DFT results

alpha-quartz GeO2 (P3221) / DFT-PBE / ρ 4.02 g/cc / formation energy ΔEcp relative to the most competing phases 6 meV per atom / atomization energy per atom 4.91 eV per atom; vs measured: density 4.28 g/cm³ (hexagonal quartz-like), cohesive energy 4.9094 eV per atom (hexagonal, 0 K)
F₁₂K₂Ra₂V₃ (R3̄m, No. 166) / r²SCAN+rVV10 / ρ 5.48 g/cc / formation energy ΔEcp relative to the most competing phases -6 meV per atom / atomization energy per atom 5.05 eV per atom